tetragonal Ca4PBiO in I4mm (biaxially strained by +1% in the (100) plane, cell otherwise fixed) was studied in HSE06@PBE, where its computed band gap equals 1.91 eV.
Within PW91, hexagonal SiC (carborundum) in P63/mmc is found to have a density of electronic states g(E) within roughly 0.2 eV on either side of the Fermi level of 0.111 states/eV per atom.
Within GFN1-xTB (tight binding), GeSi7C8 in P3m1 is found to have a computed direct gap E_g,dir of 3.102 eV.
ZrTaC2 in Pmm2 (-2.25% biaxial strain in the (001) plane) was studied in PBEsol, where its computed band gap equals 0.00 eV.
Within HSE06, a 2D slab of MoSnSSe3 is found to have a computed band gap of 0.00 eV.
orthorhombic TiSnSi2O8 in Immm was studied in MACE-MPA-0 (machine-learned potential), where its Voigt–Reuss–Hill shear modulus equals 135.2 GPa, its modulus of elasticity (Hill average) equals 338.2 GPa, its Poisson's ratio (Hill) equals 0.251, its longitudinal acoustic velocity (polycrystalline average) equals 9.028 km s⁻¹, its v_t (polycrystal) equals 5.209 km s⁻¹ and its θ_D from elastic constants equals 806.3 K.
Within MACE-MPA-0 (machine-learned potential), CuAlC2O6 in R-3 (-1.5% biaxial strain in the (0001) plane) is found to have an E(ε) − E(0) of 3.682 meV per atom and an average in-plane stress (tensile positive) of -4.137 GPa.
tetragonal MgGeAs2 (magnesium germanium diarsenide) in I-42d (constrained to the MgSiAs2 lattice) was studied in r2SCAN+D3(BJ), where its B_0 equals 78 GPa.